r2SCAN predicts that S at the Σ5 (210)[001] symmetric tilt grain boundary in bcc W (substituting for W 0.8 Å from the boundary plane, one solute atom per 0.90 nm²) (remark: this method missed its lab check) has a dopant or impurity segregation energy, bulk W substitutional site as zero (negative if trapped) of -3.24 eV.